Simulation summary

## Ca3Pt4Si2 (C2/m), neutral Pt vacancy (3-fold site), 27-atom cell
AM05 results
density of states within about 0.4 eV of the Fermi level: 0.479 states/eV per atom

## C2Hf3N2Ti (P4/mmm, no. 123), neutral nitrogen antisite on the carbon site (next to 6 Hf), 32-atom cell
PBEsol results
density of states within about 0.4 eV of the Fermi level: 0.299 states/eV per atom

## intermetallic Mg5Zn2In (Fmmm, no. 69), neutral interstitial oxygen, 32-atom cell
PBEsol results
density of states within about 0.4 eV of the Fermi level: 0.372 states/eV per atom

## niobium tungsten aluminum nitride (NbW4AlN6) (P3m1, no. 156), molybdenum substitutional on tungsten (site 4 of 4), 25% Mo
PBEsol results
density of states within about 0.4 eV of the Fermi level: 0.594 states/eV per atom